[PET-OMat-S (machine-learned potential)] Hf2Zr2TiN5 (space group I4mm), (110) facet, 6.7 Å film: surface energy = 1.10 J/m²
[r2SCAN meta-GGA] corundum-type indium sulfide, Ti(In), 1 in 16 (remark: doubtful: the run may have ended in a false, metastable or unconverged electronic or spin state): calculated gap between filled and empty levels = 0.000 eV
[GGA-PBEsol] Ca2AlBiO6 (space group P2_1/c), (010) facet, 5.6 Å film: ionization energy = 5.19 eV
[DFT-LDA] Cu2SnCl6 (space group R-3), two-dimensional crystal, 2 layers: ionization energy = 6.24 eV
[GGA-PBEsol] Pd3AuBi2Sb6 (space group R-3) (remark: without LO-TO splitting): highest zone-center phonon = 188 cm⁻¹
[mTASK] InSbS (space group C2/m), two-dimensional crystal, 4 layers: electron affinity = 2.92 eV
[v2-sregTM] Zr2Nb, slab model of the (100) surface, about 8 Å thick: work function = 3.42 eV
[DFT-LDA] zirconium germanate (space group P2_1/c), (010) facet, 7.0 Å film: ionization energy = 7.68 eV
[r²SCAN+rVV10] Ta3ReSe8 (space group Imm2), Re(Ta)× (site 2 of 2), 24-atom cell: mean outward shift of the defect site's first shell of neighbours = -0.047 Å, largest shift of a host atom = 0.083 Å
[BLYP] Mo2AlN (space group P63/mmc), P substituting for N, 25% P: density of states within about 0.4 eV of the Fermi level = 0.653 states/eV per atom
[r2SCAN meta-GGA] Cu3AsSe4 (space group Pmn2_1), Cu(As)×, 32-atom cell, from the pure elements: formation energy = 0.01 eV
[r2SCAN meta-GGA] MgCd2HgTe4, slab model of the (11-20) surface, about 9 Å thick, with Se for the outermost Te: electron affinity = 4.21 eV
[B1WC] CsNaLi4Bi2 (space group P3m1): calculated band gap = 0.57 eV
[r²SCAN+D3(BJ)-ATM] InGa5AlAs7 (space group R3m), V(As)× (site 5 of 7), 42-atom cell (remark: doubtful): net spin moment of the cell = 0.077 μB, largest spin moment on one atom = 0.011 μB
[r2SCAN meta-GGA] Ga5Al2Sb7 (space group P1), Cd(Ga) (site 1 of 3), 1 in 10: lattice constant a = 6.155 Å, lattice constant b = 7.545 Å, lattice constant c = 9.791 Å, mean distance from the doped site to its 4 nearest neighbours = 2.773 Å, change in volume per atom = 1.085 %
[DFT-LDA] LiAuC2 (space group P-6m2), (11-20) facet, 9.4 Å film: ionization energy = 6.14 eV
[GGA-PBEsol] Pt2B (space group P6_3/mmc), vanadium replacing platinum, 1 in 16 (remark: doubtful): density of states within about 0.4 eV of the Fermi level = 0.547 states/eV per atom, net spin moment of the cell = 2.245 μB, largest spin moment on one atom = 1.657 μB
[SOGGA] Mg2TeS (space group Cmmm): formation energy = -0.99 eV per atom
[HSE06 hybrid DFT] K2SBr3Cl3 (space group Fmm2): calculated band gap = 2.40 eV
[GGA-PBEsol] MgCd2ZnO4 (space group P2/m), neutral Cd-on-Mg antisite, 32-atom cell, from the pure elements: formation energy = 3.54 eV
[GGA-PBEsol] TiTaB3 (space group Cmcm), (001) facet, 10.7 Å film: surface energy = 4.04 J/m²
[GGA-PBEsol] YbPt5 (space group P6/mmm): volume = 17.6 Å³ per atom
[WC] Mn2Pd6Ag (space group C2/m), (100) surface, 8.2 Å film (remark: not the ground state): density of states within about 0.2 eV of the Fermi level = 0.744 states/eV per atom, spin polarisation near the Fermi level = -3.19 %, largest spin moment on one atom = 4.287 μB
[BEEF-vdW] Y3Ru2Zn (space group P4/mmm), (110) facet, 4.8 Å film (remark: doubtful: it includes the strain energy of another functional's geometry): surface energy = 1.30 J/m²
[HSE06 hybrid DFT] Bi3SeS3 (space group P2_1/m), (010) facet, 7.7 Å film: calculated band gap = 0.91 eV
[BEEF-vdW] ZrTiV3Ir (space group R3m): volume = 15.9 Å³ per atom
[DFT-LDA] Zr5Zn4Ga (space group P4/mmm): density of states within about 0.2 eV of the Fermi level = 0.654 states/eV per atom
[r²SCAN+rVV10] stannite-type copper cobalt tin selenide, Bi(Sn), 1 in 4: calculated gap between filled and empty levels = 0.000 eV
[HSE06 hybrid DFT] CoPt8 (space group I4/mmm), (110) facet, 11.7 Å film (remark: doubtful: it includes the strain energy of another functional's geometry): surface energy = 1.99 J/m²
[r2SCAN meta-GGA] Ca2TiGeO6 (space group I4/m) (remark: doubtful): hole mass (harmonic mean over directions) = 1.679 m_e
[r2SCAN meta-GGA] Mg2CdZn3O6 (space group Pm), neutral Zn vacancy (site 3 of 3), 24-atom cell: net spin moment of the cell = 2 μB, largest spin moment on one atom = 0.401 μB
[r2SCAN meta-GGA] NiCo2Se4 (space group I4_1/amd), P(Se), 1 in 16: substitution energy = 0.49 eV